Simulation summary

Al2Cu (P-3m1, no. 164), (0001) biaxial strain, ε∥ = +2%, ε⊥ = 0 by LDA -> electronic density of states near the Fermi level (within about 0.2 eV) 0.229 states/eV per atom, avg. Fermi velocity vF 10.29 10⁵ m/s, average in-plane normal stress (+ tensile, − compressive) 4.128 GPa
CsO3Cl (R3m, no. 160), (11-20) biaxial strain, ε = -0.75% by GGA-PBE -> strain perpendicular to the (11-20) plane 0.534 %
ordered WSe1.25Te0.75 (Pm, no. 6) by PET-OMat-S+D3(BJ) (machine-learned potential) -> enthalpy of formation -0.36 eV atom⁻¹
Mn2CoPd (P4/mmm, no. 123) by GGA-PBEsol (remark: without LO-TO splitting) -> maximum zone-center phonon frequency (no LO-TO splitting) 289 cm^-1
Ti2Si3C5 (P3m1, no. 156) by GGA-PBEsol -> calculated energy band gap 1.16 eV
griceite (LiF), -1% [001] uniaxial strain by GW (G₀W₀@PBE) -> calculated energy band gap 13.32 eV [lab value: unstrained LiF (NaCl structure, Fm-3m): band gap = 13.6 eV]
TiGeO4 (P21/c), on the lattice of SnGeO4 by GGA-PBEsol -> electron band mass 1.26 mₑ
NaCl-type BaS, -1% [001] uniaxial strain by GGA-PBE -> wavenumber of the lowest-lying optical phonon at the Brillouin zone centre (negative if imaginary) 134.3 cm^-1, average high-frequency dielectric constant 4.824 [lab value: unstrained BaS (rock-salt, Fm-3m): electronic permittivity = 4.64]